Q: What does DFT-PBEsol give for the (010) MgCaSi surface [Pnma, orthorhombic] (thickness t = 4.4 Å)?
A: The surface energy per unit area is 0.97 J/m2.

Task: estimate the PET-OMat-S+D3(BJ) (machine-learned potential) result for the (11-20) surface of Cd3ZnSe2Te2 [P3m1] (6.7 Å film).
Answer: surface energy per unit area 0.32 J/m2

Task: estimate the MACE-MPA-0 (machine-learned potential) result for the (001) surface of orthorhombic LaScO3 [Pnma] (11.4 Å film).
Answer: surface energy per unit area 1.10 J/m2

Q: What does SevenNet-0 (machine-learned potential) give for the (110) L10 CuNi surface (thickness t = 10.5 Å)?
A: The surface energy per unit area is 1.68 J/m2.

Q: What does EAM (force field) give for the (110) Nb surface (thickness t = 9.3 Å)?
A: The surface energy per unit area is 2.04 J/m2.
In experiments on Nb (Im-3m), the mean surface energy is 2.1 J/m² (high temperature, printed temperature unit doubtful).

Q: What does SCC-DFTB (tight binding) give for the (001) Ag surface (thickness t = 6.2 Å)?
A: The surface energy per unit area is 1.25 J/m2.
In the lab, Ag (Fm-3m) shows a mean surface energy of 1.14 J/m² (crystal-vapor).

Q: What does PET-OMAD-S (machine-learned potential) give for the (11-20) SnSi4C3Ge2 surface [P3m1, trigonal] (thickness t = 3.5 Å)?
A: The surface energy per unit area is 0.72 J/m2.

Task: estimate the SevenNet-l3i5 (machine-learned potential) result for the (100) SnNiCuAg surface [Pmn2_1, orthorhombic] (thickness t = 8.7 Å).
Answer: surface energy per unit area 0.97 J/m2

Task: estimate the r²SCAN+D3(BJ) result for the (11-20) ZnGeO3 ilmenite surface (thickness t = 10.0 Å) (remark: doubtful: the cells may differ in a second way, such as a distortion that only some of them made, so their differences needn't come from the stated change).
Answer: surface energy per unit area 1.63 J/m2

Task: estimate the PBE+D3 result for the (010) AlGa2Sb3 surface [Imm2, orthorhombic] (thickness t = 19.5 Å) (remark: doubtful: it includes the strain energy of another functional's geometry).
Answer: surface energy per unit area 0.61 J/m2

Q: What does DFT-r2SCAN give for the (100) ScPO4 surface [I-4, tetragonal] (thickness t = 11.4 Å)?
A: The surface energy per unit area is 0.93 J/m2.

Task: estimate the DFT-PBEsol result for the (001) surface of PbF2 [P212121] (8.0 Å film).
Answer: surface energy per unit area 0.28 J/m2

Q: What does PET-OMat-S (machine-learned potential) give for the (010) HfTi2CN2 surface [Imm2, orthorhombic] (thickness t = 8.7 Å)?
A: The surface energy per unit area is 1.25 J/m2.

Q: What does DFT-PBEsol give for the (11-20) AlGaNAs surface [P3m1, trigonal] (thickness t = 3.5 Å)?
A: The surface energy per unit area is 0.21 J/m2.

Task: estimate the DFT (LDA) result for the (010) PtGe2 surface [Pnnm, orthorhombic] (thickness t = 9.3 Å) (remark: doubtful: it includes the strain energy of another functional's geometry).
Answer: surface energy per unit area 1.42 J/m2

Q: What does PET-OMat-S (machine-learned potential) give for the (100) SnGe surface [C2/m, monoclinic] (thickness t = 16.1 Å)?
A: The surface energy per unit area is 0.32 J/m2.

Q: What does SevenNet-0 (machine-learned potential) give for the (100) surface of Bi2O2S [I4/mmm] (3.8 Å film)?
A: The surface energy per unit area is 0.26 J/m2.

Task: estimate the DFT-r2SCAN result for the (100) eta2-CuAl surface [C2/m, monoclinic] (thickness t = 13.9 Å).
Answer: surface energy per unit area 1.50 J/m2

Task: estimate the DFT-PBE result for the (010) PtTiSi2 surface [Pmn2_1, orthorhombic] (thickness t = 16.4 Å) (remark: doubtful: it includes the strain energy of another functional's geometry).
Answer: surface energy per unit area 1.59 J/m2

Task: estimate the TPSS result for the (110) surface of rutile ZnF2 [P42/mnm] (6.8 Å film) (remark: doubtful: it includes the strain energy of another functional's geometry).
Answer: surface energy per unit area 0.31 J/m2

Q: What does PET-OMat-S (machine-learned potential) give for the (111) alpha-Fe surface (thickness t = 7.2 Å)?
A: The surface energy per unit area is 2.77 J/m2.
Experiment gives Fe (Im-3m) a mean surface energy of 1.95 J/m² (in ultra high vacuum or helium).

Q: What does PET-OMAD-S (machine-learned potential) give for the (110) NaC surface [I4_1/acd, tetragonal] (thickness t = 9.5 Å)?
A: The surface energy per unit area is 0.44 J/m2.

Q: What does DFT-PBEsol give for the (010) FeCo surface [Cmme, orthorhombic] (thickness t = 5.9 Å)?
A: The surface energy per unit area is 2.65 J/m2.

Task: estimate the DFT-r2SCAN result for the (100) surface of Ga2SeS [Pmn21] (9.3 Å film).
Answer: surface energy per unit area 0.59 J/m2

Task: estimate the PET-OMat-S (machine-learned potential) result for the (11-20) NiCoLa2 surface [R3m, rhombohedral] (thickness t = 8.1 Å) (remark: doubtful: the cell's symmetry or starting geometry may have kept it from a lower structure).
Answer: surface energy per unit area 0.79 J/m2

Task: estimate the DFT (LDA) result for the (001) surface of Cr [Im-3m] (8.5 Å film) (remark: doubtful: it includes the strain energy of another functional's geometry).
Answer: surface energy per unit area 4.32 J/m2
In experiments on Cr (bcc, Im-3m), the mean surface energy is 2.32 J/m² (value for 0 K).

Task: estimate the DFT-PBE result for the (100) ZnPdSrSi2 surface [I-4m2, tetragonal] (thickness t = 8.5 Å).
Answer: surface energy per unit area 0.99 J/m2

Task: estimate the DFT-PBE result for the (100) Fe2LaSi2 surface [I4/mmm, tetragonal] (thickness t = 8.1 Å) (remark: doubtful).
Answer: surface energy per unit area 1.98 J/m2

Q: What does SevenNet-l3i5 (machine-learned potential) give for the (11-20) AlScO3 surface [R-3, rhombohedral] (thickness t = 10.0 Å)?
A: The surface energy per unit area is 1.38 J/m2.

Q: What does r²SCAN+D3(BJ)-ATM give for the (11-20) surface of In4GaP5 [R3m] (8.2 Å film)?
A: The surface energy per unit area is 0.80 J/m2.

Q: What does DFT-PBEsol give for the (001) facet of cuprostibite (Cu2Sb) (thickness t = 6.2 Å) (remark: doubtful: it includes the strain energy of another functional's geometry)?
A: The surface energy per unit area is 0.81 J/m2.

Q: What does LAK give for the (010) Zn2CdMgTe4 surface [Cm, monoclinic] (thickness t = 6.6 Å) (remark: doubtful: it includes the strain energy of another functional's geometry)?
A: The surface energy per unit area is 0.33 J/m2.